DFT results

Mg2PN3 (Cmc21), +1.2% biaxial strain in the (100) plane by HSE => electron effective mass 0.39 electron masses
GaLiPtTi (F-43m, cubic) by GGA-PBEsol => electron effective mass 0.75 electron masses
LiLuNiSn (F-43m, cubic) by GGA-PBEsol => electron effective mass 0.73 electron masses
CN2Na2 (C2/m, monoclinic), (001) biaxial strain, ε = +1% by r²SCAN => electron effective mass 0.71 electron masses
In8P7As (Fmm2) by r²SCAN => electron effective mass 0.07 electron masses
orthorhombic BeN2Si, (001) biaxial strain, ε = -1.5% by HSE => electron effective mass 0.45 electron masses
Na2ZnBr4 (Cmmm), +2% biaxial strain in the (001) plane by GLLB-SC => electron effective mass 0.52 electron masses
HfS7SeSn3 (R3m, rhombohedral) by TASK => electron effective mass 0.44 electron masses
karrooite (MgTi2O5) (Cmcm), +3.6% shear strain between [010] and [100] by GFN1-xTB (tight binding) (remark: doubtful) => electron effective mass 2.27 electron masses
Ag2F6Pt (P-3m1, trigonal), same cell size and shape as K2PtF6 by SCAN => electron effective mass 0.51 electron masses
Kr (Fm-3m, cubic) by rVV10 => electron effective mass 0.43 electron masses; vs expt.: Kr (solid, Fm-3m): electron mass = 0.5 m_e (from Wannier series of methyl iodide impurity, impurity absorption spectra)
C6H14N8NiO2 (P21/c), at 8 GPa by r2SCAN+rVV10 => electron effective mass 3.58 electron masses
Al2Cu3GaSe6 (C2, monoclinic) by r2SCAN+D3(BJ)-ATM => electron effective mass 0.23 electron masses
AlInS2 (C2/c, monoclinic) by r²SCAN => electron effective mass 0.21 electron masses
Ca2MnS3 (P-3m1, trigonal) by GGA-PBEsol (remark: not the ground state) => electron effective mass 0.50 electron masses
C17H22B10 (P-1, triclinic), 2 GPa by DFT-LDA => electron effective mass 3.52 electron masses